DFT results

When CuNi4O5 [P-1] is calculated with r2SCAN+U, the shear modulus μ is 88 GPa and the Young modulus is 230 GPa.

When the (01-15) surface of NaTeO3 [R3] is calculated with DFT (r2SCAN), the surface energy σ is 0.39 J m⁻².

We ran r2SCAN+rVV10 on Cs3P7 [R3] and found that its volume per atom is 34.6 Å3/atom.

We ran DFT (r2SCAN) on NaCl [P6_3/mmc] and found that its formation energy from the elements is -2.07 eV atom⁻¹. Measurements on NaCl (halite, Fm-3m) find a formation enthalpy of -411.15 kJ/mol (298 K).